DFT results

TaWMo5 in I4mm, #107, neutral vacancy on the Mo sublattice (site 4 of 5), pure-element reservoirs, 35-atom supercell; GGA-PBEsol; defect formation energy 3.8 eV
ordered GaP0.125As0.875 in Fmm2, #42, neutral As on the Ga site (site 2 of 4), pure-element reservoirs, 32-atom supercell; GGA-PBEsol; defect formation energy 2.1 eV
TaW3SSe7 in P3m1, neutral Se vacancy (site 6 of 7), 36-atom cell, from the pure elements; HSE (remark: doubtful: it includes the strain energy of another functional's geometry); defect formation energy 3.4 eV
Sr2Ca3LaTe6 in C2/m, #12, neutral La on the Sr site, pure-element reservoirs, 36-atom supercell; HSE (remark: doubtful: it includes the strain energy of another functional's geometry); defect formation energy 0.5 eV
In3Ga5Se6S2 in Pm, #6, neutral vacancy on the Se sublattice (site 5 of 6), pure-element reservoirs, 32-atom supercell; LDA (remark: doubtful: it includes the strain energy of another functional's geometry); defect formation energy 2.1 eV
Ba2AuAg3Sn4 in P-4m2, #115, neutral vacancy on the Ba sublattice, pure-element reservoirs, 30-atom supercell; r2SCAN+SOC (remark: doubtful: it includes the strain energy of another functional's geometry); defect formation energy 3.9 eV
In6GaP6Sb in Cm, #8, neutral Ga on the In site (site 2 of 6), pure-element reservoirs, 42-atom supercell; SCAN+rVV10 (remark: doubtful: it includes the strain energy of another functional's geometry); defect formation energy 0.0 eV
Pt3In in C2/m, #12, neutral vacancy on the Pt sublattice (site 1 of 3), indium-rich, 32 atoms/cell; BLYP (remark: doubtful: it includes the strain energy of another functional's geometry); defect formation energy -0.6 eV
calcium carbonate-IIIb, neutral vacancy on the O sublattice (site 4 of 6), pure-element reservoirs, 40-atom supercell; r2SCAN+D3(BJ)-ATM (remark: doubtful: it includes the strain energy of another functional's geometry); defect formation energy 5.0 eV
Ti3Ni4As4 in I-42m, neutral Ti vacancy (site 2 of 2), 33-atom cell, from the pure elements; r²SCAN; defect formation energy 3.7 eV
YSc2In3N6 in P4/mmm, #123, neutral vacancy on the N sublattice (next to 6 In), pure-element reservoirs, 48-atom supercell; SevenNet-0 (machine-learned potential); defect formation energy 1.2 eV
Pt3SeS3Te2 in P3m1, neutral S interstitial, 36-atom cell, from the pure elements; rVV10; defect formation energy 1.3 eV